Compound & Symmetry & Method & Result \\
\hline
monoclinic PuO2H2Br & P21/m & r2SCAN+U & Pu-site μ_spin magnitude (incl. SOC) 4.33 Bohr magnetons \\
orthorhombic CuCo2Hf3 & Cmmm & r2SCAN & V/N 16.2 Å³ per atom \\
monoclinic C12H12CaN2O8 & P21/c & r2SCAN+rVV10 & C 2p electron count per atom (filled states) 2.7; centre of gravity of the occupied C 2p states with respect to the top of the valence band -5.13 eV; O 2p electron count per atom (filled states) 4.8; centre of gravity of the occupied O 2p states with respect to the top of the valence band -2.99 eV; N 2p electron count per atom (filled states) 2.6; centre of gravity of the occupied N 2p states with respect to the top of the valence band -7.00 eV \\
monoclinic V2MnS4 & C2/m & r2SCAN & Mn local moment 4.21 Bohr magnetons; V local moment -1.59 Bohr magnetons \\
monoclinic Ca2GeSi & P21/m & r2SCAN & formation energy from the elements -0.68 eV atom⁻¹ \\
monoclinic Pt5Ge & C2/m & r2SCAN & real part ε_1 of the complex permittivity for 633 nm light -11; ε″(633 nm) 28 \\
rhombohedral YAg2CsCl6 & R3 & r2SCAN+rVV10 & distance between the nearest yttrium and chlorine atoms 2.64 Å; distance between the nearest silver and chlorine atoms 2.70 Å; distance between the nearest cesium and chlorine atoms 3.34 Å \\
monoclinic VTaInO6 & C2/c & r2SCAN+U & spontaneous magnetization 0.11 T \\
monoclinic Pm2LaRb3S6 & C2/m & r2SCAN+rVV10 & distance between the nearest promethium and sulfur atoms 2.85 Å; distance between the nearest lanthanum and sulfur atoms 2.90 Å; distance between the nearest rubidium and sulfur atoms 3.31 Å \\
rhombohedral HgCa3Cl8 & R-3m & r2SCAN+rVV10 & in-plane (ab) hole effective mass 2.8 m_0; hole effective mass along c 1.7 m_0 \\
tetragonal Th3Si2 & P4/mbm & r2SCAN & plasma frequency ω_p 3.26 eV; rms electron group velocity at E_F 3.61 ×10⁵ m/s; product of resistivity and mean free path 18.2 ×10⁻¹⁶ Ω m²; ħω_p,min 2.68 eV; highest plasma frequency ω_p in any direction 3.52 eV; ρλ along the most favorable axis 15.6 ×10⁻¹⁶ Ω m² \\
cubic IrFe15 & Pm-3m & r2SCAN & dip position in the reflection spectrum 390 nm; reflectance at the dip 47 % \\
orthorhombic SnCuLaS3 & Pnma & r2SCAN & distance between the nearest copper and sulfur atoms 2.28 Å; distance between the nearest tin and sulfur atoms 2.71 Å; distance between the nearest lanthanum and sulfur atoms 2.81 Å \\
monoclinic Na4CaFe4P6O24 & C2 & r2SCAN+U & calculated E_g 2.47 eV \\
rhombohedral Y3CaBa3Te8 & R-3m & r2SCAN+rVV10 & ρλ product along the least favorable axis 58.9 ×10⁻¹⁶ Ω m² \\
tetragonal SnPd4Sc3 & P4/mmm & r2SCAN & absorptive part of the interband relative permittivity at 0.5 eV 46; absorptive part of the interband relative permittivity at 0.75 eV 48; absorptive part of the interband relative permittivity at 1 eV 31; absorptive part of the interband relative permittivity at 1.25 eV 24; absorptive part of the interband relative permittivity at 1.5 eV 17; absorptive part of the interband relative permittivity at 2 eV 9.0 \\